Calculated properties

Ta2VSnSe8 (space group P3m1), -2% uniaxial strain along [11-20] by HSE06 => net spin moment 0.12 Bohr magnetons per atom
cubic Ba2MnMoO6 (space group No. 225) by LDA+U (remark: doubtful: the result may owe much to the strain of another method's geometry) => net spin moment 0.47 Bohr magnetons per atom